Computed values

Crystal & System & Theory & Remark & Result \\
\hline
SiH3 adsorbed on Mo(110) precovered with 1.7 (CH3)3CN per nm² & 1.75 nm² cell & rev-vdW-DF2 & an adsorbed state may be short-lived & adsorbate net charge from Bader charge analysis -0.55 e; change in work function due to adsorption 0.01 eV; top harmonic vibrational frequency of the adsorbed species 2094 1/cm \\
C$_{2}$H$_{4}$ adsorbed on hydroxylated anatase TiO$_{2}$(001) with 4.7 × 10¹⁴ terminal OH per cm² & molecularly adsorbed at 0.78 per nm² & r2SCAN+rVV10 & the real surface's reconstruction is left out & Q$_{Bader}$(adsorbate), net 0.05 e; vacuum level shift upon adsorption -0.15 eV \\
SiMe(NMe2)3 adsorbed on α-cristobalite SiO2(101) with 4.9 single silanols per nm² & molecularly adsorbed at 0.61 per nm² & r2SCAN+rVV10 & - & Q$_{Bader}$(adsorbate), net 0.12 e; vacuum level shift upon adsorption -0.54 eV \\
star-C4 adsorbed on Rh(111) & star-C4: three bare carbon atoms around a fourth & rev-vdW-DF2 & - & adsorbate net charge from Bader charge analysis -0.94 e; work-function difference between the surface with and without the adsorbate, one adsorbate per 1.01 nm² 0.13 eV; top harmonic vibrational frequency of the adsorbed species 917 1/cm \\
trifluoroacetylacetone (enol) adsorbed on Ru(0001), with a quarter layer of O in hcp hollows (2×2) & molecularly adsorbed at 0.99 per nm² & r2SCAN+rVV10 & - & Q$_{Bader}$(adsorbate), net -0.53 e; adsorbate-induced work function change -0.44 eV \\
SiH3(NMe2) adsorbed on β-Si3N4(0001) with 6.0 F and 6.0 NH per nm² & molecularly adsorbed at 0.67 per nm² & r2SCAN+rVV10 & - & Q$_{Bader}$(adsorbate), net 0.05 e; vacuum level shift upon adsorption -0.15 eV \\
HfCl$_{4}$ adsorbed on the bare (100) facet of Cu & molecularly adsorbed at 0.99 per nm² & r2SCAN+rVV10 & - & Q$_{Bader}$(adsorbate), net -0.44 e; adsorbate-induced work function change 0.17 eV \\
CH3N(C)CH2CNC adsorbed on Co(0001) & - & rev-vdW-DF2 & - & adsorbate net charge from Bader charge analysis -1.05 e; work-function difference between the surface with and without the adsorbate, one adsorbate per 0.85 nm² -1.06 eV; top harmonic vibrational frequency of the adsorbed species 3032 1/cm \\
Ti(OiPr)4 adsorbed on fluorinated monoclinic HfO2(-111), with 18.3 F per nm² & molecularly adsorbed at 0.57 per nm² & r2SCAN+rVV10 & the surface is metastable, as it has a lower form; a bond of the surface opens & Q$_{Bader}$(adsorbate), net 0.31 e; vacuum level shift upon adsorption -2.01 eV \\
HCl adsorbed on chlorinated α-Al2O3(0001), with 5.1 terminal Cl and 5.1 bridging OH per nm² & coverage 0.73 per nm², intact & r2SCAN+rVV10 & - & Q$_{Bader}$(adsorbate), net -0.02 e; vacuum level shift upon adsorption -0.20 eV \\
GeCl$_{4}$ on mono-H-terminated Si(100)-(2×1), both dimer atoms carrying one H each & molecularly adsorbed at 0.85 per nm² & r2SCAN+rVV10 & at best metastable, as a reacted form is lower in r2SCAN+rVV10 & Q$_{Bader}$(adsorbate), net -0.02 e; vacuum level shift upon adsorption -0.01 eV \\
AlEt3 adsorbed on bare amorphous InGaZnO4 & molecularly adsorbed at 0.86 per nm² & r2SCAN+rVV10 & one small patch, and a learned potential made the glass; at best metastable, as a reacted form is lower in r2SCAN+rVV10 & Q$_{Bader}$(adsorbate), net 0.31 e; vacuum level shift upon adsorption -0.54 eV \\
PO on Ir(211) & - & rev-vdW-DF2 & - & adsorbate net charge from Bader charge analysis -0.03 e; work-function difference between the surface with and without the adsorbate, one adsorbate per 1.09 nm² 0.44 eV; top harmonic vibrational frequency of the adsorbed species 1143 1/cm \\
COH* on Co/Si-terminated CoSi$_{2}$(110) & - & rev-vdW-DF2 & - & adsorbate net charge from Bader charge analysis -1.45 e; work-function difference between the surface with and without the adsorbate, one adsorbate per 1.21 nm² -0.16 eV; top harmonic vibrational frequency of the adsorbed species 3590 1/cm \\
AlI$_{2}$ on Al-terminated gamma-TiAl(110) & - & rev-vdW-DF2 & - & adsorbate net charge from Bader charge analysis -0.76 e; work-function difference between the surface with and without the adsorbate, one adsorbate per 1.37 nm² 0.26 eV; top harmonic vibrational frequency of the adsorbed species 311 1/cm \\
SiH2N(C(CH3)(NCH3))(CH3) adsorbed on Ni(111) & - & rev-vdW-DF2 & - & adsorbate net charge from Bader charge analysis 0.15 e; work-function difference between the surface with and without the adsorbate, one adsorbate per 0.85 nm² -1.88 eV; top harmonic vibrational frequency of the adsorbed species 3081 1/cm \\
atomic Cl adsorbed on bare In0.5Ga0.5As(110) & coverage 0.69 per nm² & r2SCAN+rVV10 & the alloy is an ordered stand-in & Q$_{Bader}$(adsorbate), net -0.64 e; vacuum level shift upon adsorption 0.38 eV; unsigned net spin moment of the adsorbate by Hirshfeld population analysis 0.00 μ_B \\
Hf(NMe2)4 adsorbed on hydroxylated β-Ga2O3(010), with 5.8 terminal OH and 5.8 bridging OH per nm² & molecularly adsorbed at 0.73 per nm² & r2SCAN+rVV10 & at best metastable, as a reacted form is lower in r2SCAN+rVV10 & Q$_{Bader}$(adsorbate), net 0.16 e; vacuum level shift upon adsorption -0.43 eV \\
SiIN(CH3)2 adsorbed on Si-terminated C54-TiSi2(111) & - & rev-vdW-DF2 & - & adsorbate net charge from Bader charge analysis -0.41 e; work-function difference between the surface with and without the adsorbate, one adsorbate per 1.36 nm² -0.55 eV; top harmonic vibrational frequency of the adsorbed species 3012 1/cm \\
atomic C adsorbed on Mo/Si-terminated tetragonal MoSi2(110) & - & rev-vdW-DF2 & - & adsorbate net charge from Bader charge analysis -2.11 e; work-function difference between the surface with and without the adsorbate, one adsorbate per 1.25 nm² 0.20 eV; top harmonic vibrational frequency of the adsorbed species 877 1/cm \\
Ti(NH$_{2}$)F$_{2}$* on N/Ti-terminated TiN(100) & - & rev-vdW-DF2 & - & adsorbate net charge from Bader charge analysis -0.31 e; work-function difference between the surface with and without the adsorbate, one adsorbate per 1.07 nm² 0.13 eV; top harmonic vibrational frequency of the adsorbed species 3451 1/cm \\
CH3CHCHC adsorbed on Ni/Si-terminated NiSi(111) & - & rev-vdW-DF2 & - & adsorbate net charge from Bader charge analysis -1.67 e; work-function difference between the surface with and without the adsorbate, one adsorbate per 1.16 nm² -0.46 eV; top harmonic vibrational frequency of the adsorbed species 3011 1/cm \\
chlorine adatom on the bare monoclinic ZrO$_{2}$ (001) facet & coverage of 0.93 nm⁻² & r2SCAN+rVV10 & the surface is metastable, as it has a lower form; a bond of the surface opens & Q$_{Bader}$(adsorbate), net -0.71 e; vacuum level shift upon adsorption 0.27 eV; unsigned net spin moment of the adsorbate by Hirshfeld population analysis 0.00 μ_B \\